Calculated properties

| compound | system | theory | remark | result |
|---|---|---|---|---|
| Si40C44H60 model of a-SiC:H at 42 at% H | reaction Si-H + CH3OH → Si-OCH3 + H2 of one molecule with one Si-H bond, at one 1.48 Å bond picked as typical, with the attacked Si bonded to 1 H, 1 C and 2 Si, and the leaving H to 1 Si | PBE0-D3(BJ) on r²SCAN+rVV10 geometries | barely checked against measurements; the glass is a bond-switching model; probably about 0.2 eV too low, to judge by coupled cluster on molecules | transition-state energy (relative to the free gas and the empty glass) 2.59 eV; activation barrier (from the molecule's lowest state beside the bond) 2.53 eV |
| La2O3 in the amorphous state | reaction La-O + H2 → La-H + H-O of one molecule with one La-O bond, lowest found in a search over such bonds | rev-vdW-DF2 on r²SCAN+rVV10 geometries | barely checked against measurements; a learned potential made the glass; probably about 0.2 eV too low, to judge by coupled cluster on molecules; the search is unsure in glasses with a metal; not counting bonds whose product is barely a minimum; the attacked bond doesn't fully break | transition-state energy (relative to the free gas and the empty glass) 0.18 eV |
| amorphous SiO2 with 4.1 OH per nm² | etch step (*O)SiF3 + HCl(g) + NH3(g) → *OH + NH3(g) + SiClF3(g) (HCl breaking the last Si-O back bond, with NH3 as the proton's relay; once the site has reacted with 2 HF), at the Si that starts bonded to F at 1.56, F at 1.57, F at 1.57 and O at 1.60 Å, whose 1.60 Å bond breaks, 1.45 nm² cell | r²SCAN+rVV10 | this method missed its lab check on barriers; a barrierless path may exist; a higher saddle may lie on the way; one patch of a glass that a learned potential made; one site of one small amorphous model; the saddle covers only a later part of the step; the surface is metastable, as it has a lower form | transition-state energy (relative to the separated reactants) -0.51 eV |
| Si28B6P4O75 model of BPSG with three B and two P for every 14 Si | reaction Si-O + CH3OH → Si-OCH3 + H-O of one molecule with one Si-O bond, at one 1.66 Å bond picked for a low transition state, with the attacked Si bonded to 4 O, and the leaving O to 1 P and 1 Si at an angle of 123° to the bond | rev-vdW-DF2 on r²SCAN+rVV10 geometries | barely checked against measurements; the glass is a bond-switching model; other bonds change too; probably about 0.2 eV too low, to judge by coupled cluster on molecules; includes a lasting rearrangement of the glass; a higher saddle may lie on the way | transition-state energy (relative to the free gas and the empty glass) 0.06 eV |